Ti₄PbCaBa₂O₁₂ (I4/mmm) by MACE-MPA-0 (machine-learned potential) -> formation energy -3.03 eV atom⁻¹
SbAsI6 (R3), sheet, 1 layer by PBE+D3(BJ) -> formation energy -0.53 eV atom⁻¹
Al(111) surface, 16.3 Å thick film by PBE -> E_vac − E_F 4.06 eV [experimental value: work function 4.3 eV (single crystal, (111) face)]
GaIn₄SbAs₄ (Imm2) by PBEsol -> energy relative to the composition-weighted average of In₄GaSb₅ and In₄GaAs₅ in their Imm2 forms 1.865 meV atom⁻¹
2H-Ge(10-10) surface, 3.5 Å film with H-terminated surfaces by PBEsol -> theoretical direct band gap 1.402 eV
ordered AlP₀.₂As₀.₈ (Cm) by PET-MAD-S 1.6 (machine-learned potential) -> atomic volume 22.4 Å^3/atom
Ti₂Ni(111) surface (Fm-3m), 10.1 Å thick film by PBEsol -> average DOS within approximately ±0.2 eV of the Fermi level 1.793 states/eV per atom
CuBiSeO(100) surface (P4/nmm), 7.9 Å thick film by PBEsol -> electron affinity χ 3.75 eV
GeSb₂Se₂Te₂ (R3m), 2D slab, 1 layer thick by LDA+SOC (remark: doubtful: it includes the strain energy of another functional's geometry) -> formation energy -0.10 eV atom⁻¹
Nb(111) surface, 12.3 Å thick film by r2SCAN (remark: doubtful: it includes the strain energy of another functional's geometry) -> surface energy γ 2.50 J m-2 [experimental value: Nb (Im-3m): mean surface energy 2.1 J/m² (high temperature, printed temperature unit doubtful)]
ordered In₀.₅Ga₀.₅Se (P-3m1), 2D slab, 3 ML by HSE06@PBE -> theoretical direct band gap 1.512 eV
ordered AlP₀.₇₅As₀.₂₅(11-20) surface (R3m), 7.8 Å thick film by HSE06 -> theoretical electronic band gap 1.99 eV